Simulation summary

NbFeCa2O6 (R3) by r²SCAN+U -> largest atomic magnetic moment 3.95 Bohr magnetons, volume magnetization μ0M 0.00 T, E(lowest non-FM order) − E(FM) -1 meV per magnetic atom
MgCd2Fe3O8 (C2/m) by r²SCAN+U -> largest atomic magnetic moment 3.99 Bohr magnetons, volume magnetization μ0M 0.00 T, E(lowest non-FM order) − E(FM) -15 meV per magnetic atom
VMnO3 (Cmcm) by r²SCAN+U -> largest atomic magnetic moment 4.01 Bohr magnetons, volume magnetization μ0M 0.94 T, E(lowest non-FM order) − E(FM) 4 meV per magnetic atom
RbCr2F6 (P212121) by r²SCAN+U -> largest atomic magnetic moment 3.10 Bohr magnetons, volume magnetization μ0M 0.00 T, E(lowest non-FM order) − E(FM) -2.3 meV per magnetic atom
RuFeF6 (P-1) by r²SCAN+rVV10 -> largest atomic magnetic moment 3.95 Bohr magnetons, volume magnetization μ0M 0.00 T, E(lowest non-FM order) − E(FM) -125 meV per magnetic atom
CoPbCl4 (I-42d) by r²SCAN+U+rVV10 -> largest atomic magnetic moment 2.58 Bohr magnetons, volume magnetization μ0M 0.00 T, E(lowest non-FM order) − E(FM) -1 meV per magnetic atom
Fe2O3 (Cmc21) by r²SCAN+U -> largest atomic magnetic moment 3.87 Bohr magnetons, volume magnetization μ0M 0.00 T, E(lowest non-FM order) − E(FM) -232 meV per magnetic atom [measured: Fe2O3 (maghemite (γ)): saturation magnetisation 0.5 T; Fe2O3 (α, R-3c): ordered moment 4.9 μB (for Fe)]
FeMoO7As (R3) by r²SCAN -> largest atomic magnetic moment 3.89 Bohr magnetons, volume magnetization μ0M 0.00 T, E(lowest non-FM order) − E(FM) -13 meV per magnetic atom
MnO (P-6m2) by r²SCAN+U -> largest atomic magnetic moment 4.24 Bohr magnetons, volume magnetization μ0M 0.00 T, E(lowest non-FM order) − E(FM) -114 meV per magnetic atom [measured: MnO (Fm-3m): ordered moment 5 μB (for Mn, neutron diffraction)]
K2CuCl4 (I4/mmm) by r²SCAN -> largest atomic magnetic moment 0.55 Bohr magnetons, volume magnetization μ0M 0.00 T, E(lowest non-FM order) − E(FM) -10 meV per magnetic atom
TlTcCl4 (C2/m) by r²SCAN -> largest atomic magnetic moment 1.47 Bohr magnetons, volume magnetization μ0M 0.00 T, E(lowest non-FM order) − E(FM) -2 meV per magnetic atom
Mn2BeO4 (Pnma) by r²SCAN+U -> largest atomic magnetic moment 3.49 Bohr magnetons, volume magnetization μ0M 0.70 T, E(lowest non-FM order) − E(FM) -27.4 meV per magnetic atom